GGA-PBEsol run on β-Si3N4(0001) functionalized with NH2 at 6.0/nm² and NH at 6.0/nm², band of the symmetric Hf-O stretch of O bonded to C and Hf (one mode per cell) at the reacting site after the step N-H* + Hf(OMe)4 → N-Hf(OMe)3* + MeOH, 1.5 nm² surface cell (remark: the product may have lower forms) finished: avg. bond length (stretching bonds) = 2.011 Å
rev-vdW-DF2 run on dimerized Si(100) slab (2×1 reconstruction, one terminal H per dimer atom), band of the symmetric C-H stretch of CH3 bonded to O (2 modes per cell) at the reacting site after the step Si-H* + Si(nPr)(OMe)3 → Si-Si(nPr)(OMe)2* + MeOH, 1.2 nm² surface cell (remark: the product may have lower forms) finished: avg. bond length (stretching bonds) = 1.106 Å
GGA-PBEsol run on α-cristobalite SiO2(101) slab bearing 4.9 single silanols (≡Si-OH) per square nanometer of surface, band of the O-H stretch of OH bonded to Hf (the highest in wavenumber of 3 such; one mode per cell) at the reacting site before the step Hf-O-H* + SiCl4 → Hf-O-SiCl3* + HCl (earlier: HfCl4 binds at O-H and loses Cl as HCl, then H2O replaces the grafted group's Cl with OH, releasing HCl (three times)), 1.6 nm² surface cell finished: avg. bond length (stretching bonds) = 0.964 Å
rev-vdW-DF2 run on hydroxylated MgO(111), with 13.1 bridging OH per nm², band of the Mo-O stretch of O bonded to three Mg and Mo (mixed with the skeletal bend at Mg bonded to six O; one mode per cell) at the reacting site after the step O-H* + MoO2Cl2 → O-MoO2Cl* + HCl, 0.9 nm² surface cell (remark: the product may have lower forms) finished: avg. bond length (stretching bonds) = 1.859 Å